## amorphous InGaZnO4 of low density (4.75 g/cm³), O atom (bonded to 1 In and 2 Ga at 1.83 to 2.14 Å), defect-free, quenched sample 4
HSE06 on r²SCAN geometries results
remark: such values missed their lab check; a learned potential made the glass
¹⁷O quadrupolar coupling constant C_Q: 5.02 MHz